DFT results

SrFe2O4 in P2_1/c, #14 by r²SCAN+U shifted to the HSE06 gap => n (λ = 589 nm, E at 12° to a) 1.99, refractive index along the b axis at 589 nm 2.00, refractive index at 589 nm at 53° to the c axis 2.00